DFT results

Calculations on an ultrathin sheet of MoSeS with LDA (remark: doubtful: the cell and its end members may not have kept one structure) yield an energy of mixing from MoS2 and MoSe2 as such sheets of -3.072 meV/atom.